Y3Au2 (space group P4/mbm) by DFT (LDA) => net magnetization 0.00 μB/atom
MgZr2Tl (space group Fm-3m) by DFT-r2SCAN => net magnetization 0.00 μB/atom
KLaTe2 (space group I4_1/amd) by r2SCAN+rVV10 => net magnetization 0.00 μB/atom
Sc2In4O9 (space group P-3c1) by DFT-r2SCAN => net magnetization 0.00 μB/atom